tetragonal vanadium boride (V₃B₂) (space group P4/mbm) by DFT (r2SCAN) => resistivity rise at 300 K 0.48 % per K, resistivity at 77 K 0.33 μΩ cm, resistivity of 8nm wire along best of three axes at 300 K 20 μΩ cm, current weighted mean free path at 300 K 15 nm, Drude lifetime at 300 K 30 fs, electronic thermal conductivity by Wiedemann Franz at 300 K 75 W/(m K)
orthorhombic zirconium zinc oxide (Zr₃ZnO) (space group Cmcm) by DFT (r2SCAN) => resistivity rise at 300 K 0.37 % per K, resistivity at 77 K 8.4 μΩ cm, resistivity of 8nm wire along best of three axes at 300 K 34 μΩ cm, current weighted mean free path at 300 K 3.0 nm, Drude lifetime at 300 K 7.3 fs, electronic thermal conductivity by Wiedemann Franz at 300 K 13 W/(m K)
AlB2-type TaB₂ (space group P6/mmm) by PBEsol + spin-orbit coupling => resistivity rise at 300 K 0.42 % per K, resistivity at 77 K 1.4 μΩ cm, resistivity of 8nm wire along best of three axes at 300 K 17 μΩ cm, current weighted mean free path at 300 K 6.3 nm, Drude lifetime at 300 K 5.9 fs, electronic thermal conductivity by Wiedemann Franz at 300 K 70 W/(m K)
TmMgIn (space group P-62m) by DFT (r2SCAN) => resistivity rise at 300 K 0.35 % per K, resistivity at 77 K 5.3 μΩ cm, resistivity of 8nm wire along best of three axes at 300 K 41 μΩ cm, current weighted mean free path at 300 K 25 nm, Drude lifetime at 300 K 42 fs, electronic thermal conductivity by Wiedemann Franz at 300 K 27 W/(m K)